DFT results

compound, symmetry, case, functional, remark, theoretical band gap [eV], measured
Mn4Pd2AlBi, Cm, -, r²SCAN+rVV10, not the ground state, 0.0, -
As1 Ga1 In1 P1, Pmm2, +1.5% biaxial strain in the (001) plane, hybrid DFT (HSE06), -, 0.8, -
Al3 As2 Sb1, P3m1, -, HSE06@PBE, -, 1.3, -
monoclinic zirconia, -, -, HSE06@PBE, -, 5.6, "band gap 5.83 eV (monoclinic, direct)"
CSiO4, P321, -, PBE0, -, 8.6, -
O2 S1 Zn3, Cmc21, +1% biaxial strain in the (001) plane, HSE06@PBE, "doubtful: the step to a band edge, which was taken from another method's bands, may not hold here", 2.6, -
In2Al2As2SbP, Pm, "+2% biaxial strain in the (100) plane, other dimensions held", hybrid DFT (HSE06), -, 0.9, -
Ta3NbP4, Pmmm, -, DFT-PBE, -, 0.0, -
As1 Hg1 N1 Si1, P3m1, on the lattice of HgSiNP, DFT-PBE, -, 0.0, -
Sc2BiAlO6, R3, -, DFT (LDA), -, 2.5, -
Al3 In1 O6, Cm, -, DFT-PBEsol, -, 2.4, -
C2 Si1 Ti1, P3m1, -1.5% biaxial strain in the (0001) plane, hybrid DFT (HSE06), -, 1.8, -
Al2 As2 Ga1 Sb1, P3m1, -, PBEsol+D3+SOC, -, 0.0, -
copper stannate (CuSnO3), R32, at 5 GPa, DFT-PBEsol, -, 0.0, -
Te, Pm-3m, +2% biaxial strain in the (001) plane, DFT-PBE, -, 0.0, "unstrained Te (trigonal): band gap 0.33 eV (300 K, direct)"
MoW3S2Se6, -, sheet, WC, -, 1.6, -